Formula	Symmetry	System	Theory	Remark	Result	measured
Ge1 O8 Si3	Immm	-	DFT-PBE	-	mass density 4.659 g/cm³; mean nearest-neighbor separation 1.789 angstrom; lattice constant a 6.060 angstrom; lattice constant b 6.103 angstrom; c-axis lattice parameter 10.98 angstrom	-
hcp Mg	P63/mmc	-	DFT-PBE	-	mass density 1.764 g/cm³; mean nearest-neighbor separation 3.174 angstrom; lattice constant a 3.199 angstrom; c-axis lattice parameter 5.163 angstrom; mean distance d_avg of the 12 nearest atoms from the Mg site 3.187 angstrom	density = 1.74 g/cm³ (HCP, 298 K), a = 3.209, c = 5.211 Å (hcp, 298 K)
cubic Rb2S	-	-	DFT-PBEsol	-	mass density 2.978 g/cm³; mean nearest-neighbor separation 3.325 angstrom; lattice constant a 7.679 angstrom; mean distance d_avg of the 8 nearest atoms from the S site 3.325 angstrom	density = 2.91 g/cm³ (cubic, 298 K), a = 7.65 Å (antifluorite)
In3 Lu1	Pm-3m	-	DFT-PBE	doubtful	mass density 8.794 g/cm³	-
griceite (LiF)	-	+1% biaxial strain in the (001) plane	DFT-PBE	-	mass density 2.545 g/cm³; mean nearest-neighbor separation 2.013 angstrom; shortest F–neighbor distance in the first coordination shell 2.013 angstrom; longest F bond length in the first coordination shell 2.050 angstrom; lattice strain Δd/d0 of the (001) planes -0.803 %	unstrained LiF (Fm-3m): density = 2601 kg/m³, or 2.601 g/cm³ (298 K)
Bi2FeAlS6	R3	-	DFT-PBEsol	-	mass density 5.490 g/cm³; mean nearest-neighbor separation 2.438 angstrom; lattice constant a 6.599 angstrom; c-axis lattice parameter 16.68 angstrom; average distance from the S site to its first coordination shell 2.402 angstrom	-
rock-salt LaS	Fm-3m	-	DFT-PBEsol	-	mass density 5.792 g/cm³; mean nearest-neighbor separation 2.905 angstrom; lattice constant a 5.809 angstrom; mean distance d_avg of the 6 nearest atoms from the S site 2.905 angstrom	density = 5.61 g/cm³ (cubic, 298 K), a = 5.84 Å (rock-salt)
Ge2 Si1 Zr1	R3m	-	DFT-PBE	-	mass density 4.352 g/cm³; mean nearest-neighbor separation 2.486 angstrom; lattice constant a 4.006 angstrom; c-axis lattice parameter 21.79 angstrom; mean distance d_avg of the 4 nearest atoms from the Zr site 2.668 angstrom	-